Simulation summary

amorphous SiO2 surface bearing 4.1 OH groups per nm², reaction O-H* + Al(iBu)3 → O-Al(iBu)2* + isobutane (Al(iBu)3 = triisobutylaluminium) at a full inhibitor layer of (dimethylamino)trimethylsilane (bound by SiMe3(NMe2) + H* → SiC3H9* + C2H7N; 2.8 per nm²), 1.45 nm² supercell | r2SCAN+rVV10 (remark: one patch of a glass that a learned potential made; the slab has a lower form) | Bader net atomic charge of the reacting O at the saddle point: -1.57 e | Bader net atomic charge of the reacting H at the saddle point: 0.51 e | Bader net atomic charge of the reacting Al at the saddle point: 2.41 e | Bader net atomic charge of the reacting C at the saddle point: -0.65 e
bare Cu(100), reaction [C4H9S]* + Ru(EtCp)2 → EtCp* + [C4H9S]Ru(EtCp) (Ru(EtCp)2 = bis(ethylcyclopentadienyl)ruthenium) at a full inhibitor layer of butanethiol (bound by BuSH → C4H9S* + ½ H2; 5.9 per nm²), 1.01 nm² cell | rev-vdW-DF2//r2SCAN+rVV10 (remark: not checked against measurements; a surface atom is drawn up, over an unknown barrier; an inhibitor lifts off the surface, over an unknown barrier; crowded by its periodic images; from a constrained structure, not a true saddle) | transition-state energy relative to the adsorbed state: 4.88 eV
Mo (110), bare, Mo(CO)6 adsorbed on a full inhibitor layer of 3-hexyne (bound by hexyne → C6H9* + ½ H2; 3.3 per nm²), 1.54 nm² supercell | r2SCAN+rVV10 | d_min(C_molecule–H_inhibitor): 2.64 angstrom | z(Mo, precursor) − z(top heavy atom, undisturbed layer): 3.3 angstrom | net QTAIM (Bader) charge of the adsorbed species: -0.03 e
a-Si3N4 surface bearing 4.3 NH2 groups and 4.3 NH groups per nm², bis(1-dimethylamino-2-propoxo)copper adsorbed, surface cell area 2.33 nm², p = 10 Pa | transition-state theory on ωB97M-V//r2SCAN+rVV10 (remark: not checked against measurements; one patch of a glass that a learned potential made; the slab has a lower form) | log₁₀ of the equilibrium fractional surface coverage of the undissociated molecule at 250 °C, reactions excluded: -1.6
W (110), bare, reaction C2H5S* → C2H5* + S* at a full inhibitor layer of diethyl disulfide (bound by Et2S2 → 2 C2H5S*; 2.7 per nm²), 1.48 nm² supercell | transition-state theory on r2SCAN+rVV10 (remark: this method missed its lab check on layers' densities and losses; the products may lie far above their lowest places; with estimated vibrations) | log10 kr (reverse reaction, kr in s⁻¹) at 250 °C: 2.9
bare TiN(100) surface, reaction C8H11O2Si* + H2 → C8H12O2Si + H* at a full inhibitor layer of trimethoxy(phenyl)silane (bound by SiPh(OMe)3 → SiC8H11O2* + CH3O*; 1.1 per nm²), 1.78 nm² supercell | r2SCAN+rVV10 (remark: other bonds change too) | H–N bond length of the newly formed bond in the product: 1.03 angstrom
amorphous HfO2 surface bearing 6.7 OH groups per nm², reaction O-H* + HfCl4 → O-HfCl3* + HCl at a full inhibitor layer of octylphosphonic acid (bound by OctPO3H2 + OH* → PC8H17O3* + H* + H2O; 5.0 per nm²), 1.19 nm² supercell | optB88-vdW//r2SCAN+rVV10 (remark: not checked against measurements; a surface atom is drawn up, over an unknown barrier; from a constrained structure, not a true saddle; one patch of a glass that a learned potential made; the reference layer relaxed to a lower form) | ΔE‡ relative to the separated reactants: 5.09 eV | transition-state energy relative to the adsorbed state: 5.58 eV | change in transition-state energy on inhibition, inhibited minus uninhibited, most favourable site on each surface: 6.58 eV
Ru (0001), bare, reaction Ru(tmm)(CO)3 → C7H5O3Ru* + H* (by C-H scission; Ru(tmm)(CO)3 = tricarbonyl(trimethylenemethane)ruthenium) at a full inhibitor layer of 1,3-dimethylimidazol-2-ylidene (bound by IMe → C5H7N2* + ½ H2; 3.8 per nm²), less one molecule per cell,, surface cell area 1.57 nm², p = 10 Pa | transition-state theory on r2SCAN+rVV10 (remark: not checked against measurements; assumes that the H is carried off; the top may be a constrained point on the way into the layer; with estimated vibrations) | base-10 logarithm of the per-site net rate in s⁻¹ at 150 °C, assuming no competing reactions: 2.3 | base-10 logarithm of the per-site net rate in s⁻¹ at 250 °C, assuming no competing reactions: 1.6 | base-10 logarithm of the per-site net rate in s⁻¹ at 350 °C, assuming no competing reactions: 1.2